Computed values

a Ga dangling bond back-bonded to three N atoms near the HfO2/GaN(0001) interface (0.7 Å into the GaN from interface 1, the Ga face, (0001), of GaN against HfO2, total charge 0, reaction: Ga• + H2O → Ga-OH + H) was studied in r²SCAN (remark: one path at one site in one model; the end was held apart, and is no minimum; the released atom ends up bonded, not free; not checked against measurements), where its final-state energy relative to the isolated neutral dangling bond and gas-phase H2O equals 0.21 eV.